Simulation summary

We ran r²SCAN on Si diffusion along the Σ11 (113)[1-10] symmetric tilt grain boundary in fcc Al (remark: this method missed its lab check) and found that its energy difference between substitutional Si and the most stable state of Si there is 0.00 eV, its ΔE(Si_Al–V_Al) vs. the lowest-energy Si configuration there is 0.61 eV and its energy of interstitial or interstitialcy Si above the most favourable Si configuration there is 1.15 eV.

We ran RPBE on GB diffusion of Si in fcc Ir, Σ9 (221)[1-10] symmetric tilt boundary (remark: the same calculation in r2SCAN missed its lab check) and found that its energy difference between substitutional Si and the most stable state of Si there is 0.13 eV, its ΔE(Si_Ir–V_Ir) vs. the lowest-energy Si configuration there is 1.15 eV and its energy of interstitial or interstitialcy Si above the most favourable Si configuration there is 0.00 eV.